Benchmark for alpha-Ta3Ge

Lattice constant a
- calculated, r2SCAN: 10.35 Å
- expt.: 10.36 Å (high-temperature, Fe3P type)
- expt.: 10.342 Å (Fe3P type, X-ray powder diffraction)

Lattice constant c
- calculated, r2SCAN: 5.158 Å
- expt.: 5.153 Å (Fe3P type, X-ray powder diffraction)

Density
- calculated, LDA: 15.37 g/cm³
- calculated, r²SCAN+rVV10: 14.91 g/cm³
- calculated, r2SCAN: 14.79 g/cm³
- expt.: 14.83 g/cm³ (Fe3P type, X-ray density, X-ray powder diffraction)